First-principles data

orthorhombic ordered Cs0.6Li0.4Cl (Imm2) by r2SCAN => volume 29.4 Å³/atom